Computed values

Formula	System	Method	Remark	Reverse activation barrier from the separately adsorbed products [eV]
reaction CHC* → CH* + C* on Al/Sc-terminated Al3Sc(111) precovered with 13.8 N per nm²	1.16 nm² cell	r2SCAN+rVV10//rev-vdW-DF2	the same calculation in rev-vdW-DF2 missed its lab check on clean surfaces' barriers; the surface itself rearranges; the layer rearranges into a higher form than its reference, and a lower one may exist; an adsorbed state may be short-lived; an adsorbed atom has sunk below the surface; the layer has a lower arrangement that the search missed; the barrier may be too high, as the path starts above the reactants' lowest state; counts from the reactant's rearranged layer; the top may be too high, as its layer is in a higher form than the reactant's; the layer is metastable	2.24